LAK on r2SCAN geometries run on a-In–Ga–Zn–O with cation ratio In:Ga:Zn = 2:1:1, O atom (bonded to 3 In and 1 Zn at 2.06 to 2.22 Å), defect-free, quenched sample 7 (remark: such values missed their lab check; a learned potential made the glass) finished: NQCC C_Q for ¹⁷O = 2.80 MHz
ωB97M-V//PBE0-D3(BJ) run on gas-phase reaction Mo((CH3)3CN)2(N(CH3)2)2 → MoH((CH3)3CN)2(N(CH3)2) + CH3NCH2 (remark: this method missed its lab check on main-group barriers) finished: single-step activation enthalpy at 298 K = 196.0 kJ/mol
HSE06 run on O_i in a melt-quenched a-InGaZnO4 model, dT/dt = -270 K/ps during the quench, at a site where it rests at charge 0 as a peroxide ion, with O bonded to Ga at 1.84 Å, Zn at 2.01 Å, and O bonded to In at 2.13 Å (remark: a learned potential made the glass; not checked against measurements, and a related check on crystals missed; one site in one model) finished: (0/2−) defect level above the top of the valence band = 1.33 eV
r2SCAN+rVV10 run on bare (0001) face of cobalt, reaction Ru(tmm)(CO)3 → C7H5O3Ru* + H* (by C-H scission; Ru(tmm)(CO)3 = tricarbonyl(trimethylenemethane)ruthenium) at a full inhibitor layer of ethanol (bound by EtOH → C2H5O* + ½ H2; 5.4 per nm²), 1.47 nm² cell (remark: an unconfirmed saddle; the inhibitors move aside, over an unknown barrier) finished: TS bond length of the reacting C–H pair = 1.61 Å, TS bond length of the reacting H–Co pair = 1.57 Å, TS bond length of the reacting C–Co pair = 2.02 Å